First-principles data

TaIr (space group Pmma, No. 51), (001) surface, film thickness 4.8 Å | HSE | density of states within about 0.4 eV of the Fermi level 0.535 states/eV per atom
TaNi<sub>2</sub>Al<sub>5</sub> (space group I4/mmm, No. 139) | r²SCAN | density of states within about 0.4 eV of the Fermi level 0.288 states/eV per atom
La<sub>3</sub>Ni<sub>7</sub>Cu<sub>2</sub> (space group C2/m, No. 12) | vdW-DF | density of states within about 0.4 eV of the Fermi level 0.672 states/eV per atom
PtNiCu<sub>2</sub> (space group I4/mmm, No. 139) | BEEF-vdW | density of states within about 0.4 eV of the Fermi level 1.339 states/eV per atom
Au<sub>2</sub>Ag<sub>3</sub>In<sub>2</sub> (space group C2/m, No. 12) | r²SCAN | density of states within about 0.4 eV of the Fermi level 0.262 states/eV per atom
LaPtCu<sub>4</sub> (space group F-43m, No. 216) | optB86b-vdW | density of states within about 0.4 eV of the Fermi level 0.461 states/eV per atom
Ca<sub>3</sub>Cu (space group P4/mmm, No. 123), strontium incorporated on the calcium sublattice (12-fold site), 1 of 24 replaced | GGA-PBEsol | density of states within about 0.4 eV of the Fermi level 0.927 states/eV per atom
Mo<sub>2</sub>RhCo (space group P4/mmm, No. 123) | r²SCAN | density of states within about 0.4 eV of the Fermi level 0.647 states/eV per atom
D022 TaPd3 (space group I4/mmm), Sc substituting for Ta, 20% Sc | DFT-LDA | density of states within about 0.4 eV of the Fermi level 0.422 states/eV per atom
Sr4Sb3 (space group I-43d), neutral Sb vacancy, 28-atom cell | PBEsol+D3(BJ) | density of states within about 0.4 eV of the Fermi level 0.475 states/eV per atom
Mg<sub>3</sub>YPd<sub>4</sub> (space group P4/mmm, No. 123), zirconium incorporated on the yttrium sublattice, 1 of 4 replaced | r²SCAN | density of states within about 0.4 eV of the Fermi level 0.392 states/eV per atom
Ca<sub>2</sub>AuCuP<sub>2</sub> (space group P-6m2, No. 187), neutral phosphorus vacancy (next to 3 Cu), cell size N<sub>atoms</sub> = 24 | GGA-PBEsol | density of states within about 0.4 eV of the Fermi level 0.336 states/eV per atom
L12 TiPt<sub>3</sub> | HSE | density of states within about 0.4 eV of the Fermi level 0.359 states/eV per atom
CaMg14Zr (space group P-6m2), neutral Ca-on-Mg antisite (next to 2 Ca and 10 Mg), 32-atom cell | DFT-LDA | density of states within about 0.4 eV of the Fermi level 0.578 states/eV per atom
rutile vanadium(IV) oxide (space group P4<sub>2</sub>/mnm, No. 136), tungsten incorporated on the vanadium sublattice, with 25% tungsten | GGA-PBEsol | density of states within about 0.4 eV of the Fermi level 0.495 states/eV per atom | spin polarisation near the Fermi level 57.23 % | net spin moment of the cell 4.623 μB | largest spin moment on one atom 1.417 μB
MgZnSn (space group Cmc2<sub>1</sub>, No. 36), cobalt incorporated on the zinc sublattice, 1 of 8 replaced | HSE | density of states within about 0.4 eV of the Fermi level 0.230 states/eV per atom